Simulation summary

| crystal | space group | theory | formation energy from the elements [eV per atom] |
|---|---|---|---|
| Ba5Ru2O11 | C2/c, #15 | DFT-r2SCAN | -2.27 |